Simulation summary

The (110) surface of LiTiPd6 [Fm-3m] was studied in r2SCAN, where its surface energy γ equals 1.71 J m-2.
ScSiY [No. 139] was studied in r2SCAN, where its formation energy from the elements equals -0.74 eV atom⁻¹.
Th2GeSi [Pmc21] was studied in r2SCAN, where its spectral bandwidth of optical hyperbolicity equals 0.00 eV, its CIELAB chroma C*ab equals 7, its L* value equals 79, its red–green coordinate a* equals -2, its colour coordinate b* equals 6 and its lowest plasma energy Ep over electric-field directions equals 2.24 eV.
Within Boltzmann equation in r²SCAN+U, with F's mass set to 300, Fe(SeO3)F [P21/c] (temperature: 300, mass of: F, mass: 300.0) (remark: without scattering by spins) is found to have a κ_lat,b(300 K) from r²SCAN+U BTE calculations with the mass of one atomic species changed of 3.34 W m-1 K-1 and a c-axis lattice thermal conductivity at 300 K from the Boltzmann transport equation in r2SCAN+U with the atomic mass of one element modified of 3.29 W m-1 K-1.